Formula & Symmetry & System & Method & Result \\
\hline
W & - & under biaxial strain of -4.5% in the (001) plane, other dimensions fixed & PET-OMat-S (machine-learned potential) & strain energy per atom 159.1 meV atom⁻¹; average in-plane stress (tensile positive) -39.15 GPa \\
ordered Sn$_{0.75}$Ge$_{0.25}$Te$_{0.75}$Se$_{0.25}$ & R3m & (0001) biaxial strain, ε = -3% & PBEsol & strain energy per atom 9.923 meV atom⁻¹; average in-plane stress (tensile positive) -1.613 GPa \\
Ge2 O6 Ti1 & C2 & (001) biaxial strain, ε = +0.75% & PBEsol & strain energy per atom 0.089 meV atom⁻¹; average in-plane stress (tensile positive) 0.320 GPa \\
ordered InP$_{0.5}$As$_{0.5}$ & R3m & under uniaxial strain of +3% in the [11$\bar{2}$0] direction & PBEsol & strain energy per atom 5.577 meV atom⁻¹; σ (uniaxial, tension positive) 2.232 GPa \\
O2 Pb1 Sn1 & P4mm & under uniaxial strain of +1.5% in the [110] direction & LDA & strain energy per atom 1.769 meV atom⁻¹; σ (uniaxial, tension positive) 2.119 GPa \\
ordered Zn$_3$Mo$_{0.5}$W$_{0.5}$N$_4$ & Pm & (010) biaxial strain, ε = +1.5% & MACE-MPA-0 (machine-learned potential) & strain energy per atom 3.932 meV atom⁻¹; average in-plane stress (tensile positive) 3.303 GPa \\
ordered CsTa0.5Nb0.5O3 & Pmm2, no. 25 & -3.6% biaxial strain in the (001) plane & PET-MAD-S 1.6+D3(BJ) (machine-learned potential) & strain energy per atom 30.25 meV atom⁻¹; average in-plane stress (tensile positive) -7.747 GPa \\
ordered Sn$_{1.5}$Ge$_{1.5}$N$_4$ & R$\bar{3}$m & under biaxial strain of +2.25% in the (0001) plane, other dimensions fixed & PBEsol & strain energy per atom 16.77 meV atom⁻¹; average in-plane stress (tensile positive) 10.08 GPa \\